crystal, symmetry, case, method, remark, elastic-instability-limited theoretical strength (true stress) [GPa], critical engineering tensile strain ε_c for the first lattice instability [%]
BeO, P63mc, "wurtzite structure, in tension along [2-1-10], other stresses relaxed", DFT (r2SCAN), not checked against measurements; approximate; only a few wavevectors were tested, 43.8, 20.1